{"compound": "tetragonal Ag2ScSbO5", "space_group": "I4/mmm", "method": "r2SCAN+rVV10", "E_f [eV/atom]": -1.52}
{"compound": "LiTl2CuSiTe4", "space_group": "P1", "method": "r2SCAN+rVV10", "V/N [Å^3/atom]": 28.0}
{"compound": "trigonal cobalt carbide Co3C2", "space_group": "P-3m1", "method": "r²SCAN", "remark": "the magnetic order is undecided", "largest site-resolved magnetic moment [μ_B]": 2.00, "magnetic polarization J [T]": 0.00, "absolute spin polarisation at the Fermi level [%]": 0.00, "ferromagnetic stabilization energy relative to the lowest competing magnetic order [meV per magnetic atom]": 0.0}
{"compound": "trigonal Lu2SiBr2", "space_group": "P-3m1", "method": "G0W0@HSE06 with spin-orbit coupling", "signed inversion gap at the G0W0 level (negative when bands are inverted) [eV]": 1.10, "G₀W₀ margin of the topological class [eV]": 1.10}